DFT results

Within r2SCAN, CaCe2PN5 (I4/mcm) is found to have a mean Bader charge (Ca) of 1.55 e, a mean Bader charge (Ce) of 2.07 e, a mean Bader charge (P) of 3.49 e and a mean Bader charge (N) of -1.84 e.
alluaudite-like NaCo3(HAsO4)2(AsO4) was studied in r2SCAN+U, where its mean Bader charge (Na) equals 0.89 e, its mean Bader charge (Co) equals 1.48 e, its mean Bader charge (H) equals 0.66 e, its mean Bader charge (As) equals 2.84 e and its mean Bader charge (O) equals -1.26 e.
Mg2Zn15Al2 (R-3m) was studied in r2SCAN, where its mean Bader charge (Mg) equals 1.60 e, its mean Bader charge (Zn) equals -0.29 e and its mean Bader charge (Al) equals 0.56 e.
CaIr6Al12 (R-3m) was studied in r2SCAN, where its mean Bader charge (Ca) equals 1.44 e, its mean Bader charge (Ir) equals -3.94 e and its mean Bader charge (Al) equals 1.85 e.